optB88-vdW run on NbPd2 (space group I4/mmm) finished: mean density of states in a window of roughly ±0.2 eV centred on EF = 0.751 states/eV per atom, mean Fermi velocity ⟨vF⟩ = 3.190 10⁵ m/s